Computed values

An O atom (bonded to 1 In, 1 Ga and 1 Zn; 2.51 Å from the defect) at interstitial H (charge +1; as a hydroxyl; nearest metals Zn at 2.4 Å, Ga at 2.6 Å, Ga at 2.6 Å, In at 3.1 Å and Zn at 3.2 Å) in amorphous InGaZnO4 of low density (5.53 g/cm³) was studied in LAK on r2SCAN geometries (remark: such values missed their lab check; a learned potential made the glass), where its NQCC C_Q for ¹⁷O equals -4.10 MHz.